Hf2NbMo3 [R-3m, no. 166] by OFR2 → theoretical band gap 0.00 eV